ordered Cd0.4Zn0.6In0.2Ga0.8AsS (space group Pmm2, No. 25)
functional: r2SCAN
compression modulus: 68 GPa

KNaMo2O4 (space group C2/m)
functional: r2SCAN+U
compression modulus: 107 GPa

Zn4Sn2SeS3Cl8 (space group P2/c)
functional: r2SCAN+rVV10
compression modulus: 23 GPa

TaCoSi (space group Pnma, No. 62)
functional: r2SCAN
compression modulus: 253 GPa

KPtBi (space group P2_13, No. 198)
functional: r2SCAN
compression modulus: 35 GPa

TaW3O12(NO2) (space group R-3m, No. 166)
functional: r2SCAN+U
compression modulus: 134 GPa

Au2MoO4 (space group C222, No. 21)
functional: r2SCAN+rVV10
compression modulus: 49 GPa

La6YCd (space group Fm-3m, No. 225)
functional: r2SCAN
compression modulus: 31 GPa

TaNiGa (space group F-43m)
functional: r2SCAN
compression modulus: 183 GPa

WP (space group P-6m2, No. 187)
functional: r2SCAN
compression modulus: 255 GPa

Zr3NiAl2N (space group Fd-3m, No. 227)
functional: PBEsol
compression modulus: 164 GPa

Mg2SnS2Cl4 (space group P-3m1, No. 164)
functional: r2SCAN+rVV10
compression modulus: 27 GPa